LAK with a full core hole on r2SCAN geometries predicts that a hydroxyl's O at interstitial H (charge +1) in amorphous In-Ga-Zn oxide (In:Ga:Zn = 2:1:2) (remark: such values missed their lab check; a learned potential made the glass; some sites aren't minima in HSE06; some sites include a lasting rearrangement of the glass) has a 1σ scatter in the centre of gravity of the oxygen K-edge absorption among 28 sites of 0.30 eV, a centroid of the O K-edge X-ray absorption spectrum between 528 and 548 eV, broadened by 1 eV, aligned to the experimental peak of ZnO and averaged over the 4 sites where O is coordinated by 2 In of 539.18 eV, a centroid of the O K-edge X-ray absorption spectrum from 528 to 548 eV, broadened by 1 eV, aligned to the experimental peak of ZnO and averaged over the 3 O sites coordinated by 2 In and 1 Ga of 539.79 eV, a centroid of the O K-edge X-ray absorption spectrum from 528 to 548 eV, broadened by 1 eV, aligned to the experimental peak of ZnO and averaged over the 6 O sites coordinated by 2 In and 1 Zn of 539.35 eV, a centroid of the O K-edge X-ray absorption spectrum from 528 to 548 eV, broadened by 1 eV, aligned to the experimental peak of ZnO and averaged over the 4 O sites coordinated by 1 In and 1 Zn of 539.42 eV and a centroid of the O K-edge X-ray absorption spectrum from 528 to 548 eV, broadened by 1 eV, aligned to the experimental peak of ZnO and averaged over the 4 O sites coordinated by 1 In and 2 Zn of 539.18 eV.

r2SCAN with a full core hole gives the O atom (of those within 4 Å) whose 1s level changes most at an O vacancy (charge 0) in a-InGaZnO (In:Ga:Zn = 3:1:1) (remark: such values missed their lab check; a learned potential made the glass; some sites may ionize in a larger cell; some sites aren't minima in HSE06; some sites include a lasting rearrangement of the glass) a 1σ scatter in the centre of gravity of the oxygen K-edge absorption among 31 sites of 0.25 eV, a centroid of the O K-edge X-ray absorption spectrum from 528 to 548 eV, broadened by 1 eV, aligned to the experimental peak of ZnO and averaged over the 3 O sites coordinated by 2 In and 1 Ga of 538.63 eV, an O K-edge XAS centroid (528–548 eV, 1 eV broadening, calibrated to the measured ZnO peak, averaged over the 3 O sites bonded to 2 In, 1 Ga and 1 Zn) of 538.32 eV, a centroid of the O K-edge X-ray absorption spectrum between 528 and 548 eV, broadened by 1 eV, aligned to the experimental peak of ZnO and averaged over the 6 sites where O is coordinated by 3 In of 538.34 eV, a centroid of the O K-edge X-ray absorption spectrum from 528 to 548 eV, broadened by 1 eV, aligned to the experimental peak of ZnO and averaged over the 4 O sites coordinated by 3 In and 1 Ga of 538.28 eV and an O K-edge XAS centroid (528–548 eV, 1 eV broadening, calibrated to the measured ZnO peak, averaged over the 3 O sites bonded to 1 In, 1 Ga and 2 Zn) of 538.57 eV.